Computed values

formula  symmetry  system  expt.  method  result
RbK2BiI6  R3, No. 146  point defect Pb_Bi, 1 in 4  -  HSE06  calculated widest gap near the Fermi level 2.872 eV; calculated gap between filled and empty levels 0.553 eV; net spin moment of the cell 1 μB; largest spin moment on one atom 0.127 μB
pyrite-type PbO2  -  point defect Cr_Pb, 1 in 8  undoped PbO2 (β, P42/mnm): optical gap = 1.7 eV  HSE06  calculated widest gap near the Fermi level 0.386 eV; calculated gap between filled and empty levels 0.386 eV; largest spin moment on one atom 2.089 μB
HgZn3S2Se2  P3m1, No. 156  -  -  HSE06  calculated widest gap near the Fermi level 1.077 eV; calculated gap between filled and empty levels 1.077 eV
LaTaN2O  Pmc21, No. 26  point defect P_N (4-fold site), 1 in 16  undoped LaTaN2O (perovskite): optical gap = 2.0 eV (powder, 298 K, diffuse reflectance onset)  HSEsol  calculated widest gap near the Fermi level 1.572 eV; calculated gap between filled and empty levels 1.572 eV